Computed values

a-InGaZnO4 cooled at a rate of 3 × 10¹² K/s, O atom (bonded to 3 In; 2.48 Å from the defect) at interstitial H (charge -1; as H on metal; nearest metals Zn at 1.6 Å, Zn at 1.9 Å, In at 2.5 Å, Zn at 2.7 Å and In at 2.8 Å); LAK on r2SCAN geometries (remark: such values missed their lab check; a learned potential made the glass; usually not the lowest form at this charge; includes a lasting rearrangement of the glass); quadrupole coupling C_Q of ¹⁷O: 4.74 MHz